Computed values

1. orthorhombic LiRh₃ (Imm2, No. 44): r2SCAN meta-GGA interband part of Im ε(ω) at a photon energy of 0.5 eV 93, interband part of Im ε(ω) at a photon energy of 0.75 eV 76, interband part of Im ε(ω) at a photon energy of 1 eV 58, interband part of Im ε(ω) at a photon energy of 1.25 eV 54, interband part of Im ε(ω) at a photon energy of 1.5 eV 48, interband part of Im ε(ω) at a photon energy of 2 eV 34
2. Zr2Ta3Si4 (P21/c): r2SCAN meta-GGA interband part of Im ε(ω) at a photon energy of 3 eV 13, interband part of Im ε(ω) at a photon energy of 5 eV 11
3. tetragonal Ag₂AlMgSe₄ (I4̄, No. 82): r2SCAN+rVV10 interband part of Im ε(ω) at a photon energy of 0.5 eV 14, interband part of Im ε(ω) at a photon energy of 0.75 eV 7.9, interband part of Im ε(ω) at a photon energy of 1 eV 4.2, interband part of Im ε(ω) at a photon energy of 1.25 eV 2.6, interband part of Im ε(ω) at a photon energy of 1.5 eV 1.9, interband part of Im ε(ω) at a photon energy of 2 eV 1.2
4. rhombohedral MgPt₆Zn₈ (R3̄, No. 148): r2SCAN meta-GGA interband part of Im ε(ω) at a photon energy of 0.5 eV 78, interband part of Im ε(ω) at a photon energy of 0.75 eV 58, interband part of Im ε(ω) at a photon energy of 1 eV 36, interband part of Im ε(ω) at a photon energy of 1.25 eV 27, interband part of Im ε(ω) at a photon energy of 1.5 eV 18, interband part of Im ε(ω) at a photon energy of 2 eV 11
5. tetragonal In₃Pd₄Zr (P4/mmm, No. 123): r2SCAN meta-GGA interband part of Im ε(ω) at a photon energy of 0.5 eV 35, interband part of Im ε(ω) at a photon energy of 0.75 eV 30, interband part of Im ε(ω) at a photon energy of 1 eV 26, interband part of Im ε(ω) at a photon energy of 1.25 eV 21, interband part of Im ε(ω) at a photon energy of 1.5 eV 16, interband part of Im ε(ω) at a photon energy of 2 eV 14
6. tetragonal AlCr₂Mn (P4mm, No. 99): r2SCAN meta-GGA interband part of Im ε(ω) at a photon energy of 0.5 eV 27, interband part of Im ε(ω) at a photon energy of 0.75 eV 22, interband part of Im ε(ω) at a photon energy of 1 eV 16, interband part of Im ε(ω) at a photon energy of 1.25 eV 18, interband part of Im ε(ω) at a photon energy of 1.5 eV 22, interband part of Im ε(ω) at a photon energy of 2 eV 19
7. tetragonal AlAu₁₂In₃ (P4/mmm, No. 123): r2SCAN meta-GGA interband part of Im ε(ω) at a photon energy of 0.5 eV 38, interband part of Im ε(ω) at a photon energy of 0.75 eV 9.2, interband part of Im ε(ω) at a photon energy of 1 eV 6.4, interband part of Im ε(ω) at a photon energy of 1.25 eV 12, interband part of Im ε(ω) at a photon energy of 1.5 eV 13, interband part of Im ε(ω) at a photon energy of 2 eV 10
8. MoPdAu (I4mm): r2SCAN meta-GGA interband part of Im ε(ω) at a photon energy of 0.5 eV 96, interband part of Im ε(ω) at a photon energy of 0.75 eV 75, interband part of Im ε(ω) at a photon energy of 1 eV 48, interband part of Im ε(ω) at a photon energy of 1.25 eV 44, interband part of Im ε(ω) at a photon energy of 1.5 eV 24, interband part of Im ε(ω) at a photon energy of 2 eV 17
9. LaPtSn2 (Immm): r2SCAN meta-GGA interband part of Im ε(ω) at a photon energy of 3 eV 16, interband part of Im ε(ω) at a photon energy of 5 eV 9.0
10. tetragonal GaHfIrNi (I4̄m2, No. 119): r2SCAN meta-GGA interband part of Im ε(ω) at a photon energy of 3 eV 16, interband part of Im ε(ω) at a photon energy of 5 eV 14
11. cubic BaLiNaSn (F4̄3m, No. 216): r2SCAN meta-GGA interband part of Im ε(ω) at a photon energy of 0.5 eV 1.0, interband part of Im ε(ω) at a photon energy of 0.75 eV 16, interband part of Im ε(ω) at a photon energy of 1 eV 20, interband part of Im ε(ω) at a photon energy of 1.25 eV 16, interband part of Im ε(ω) at a photon energy of 1.5 eV 13, interband part of Im ε(ω) at a photon energy of 2 eV 12
12. tetragonal Pd₅SiZn (P4/mmm, No. 123): r2SCAN meta-GGA interband part of Im ε(ω) at a photon energy of 0.5 eV 34, interband part of Im ε(ω) at a photon energy of 0.75 eV 24, interband part of Im ε(ω) at a photon energy of 1 eV 21, interband part of Im ε(ω) at a photon energy of 1.25 eV 19, interband part of Im ε(ω) at a photon energy of 1.5 eV 20, interband part of Im ε(ω) at a photon energy of 2 eV 20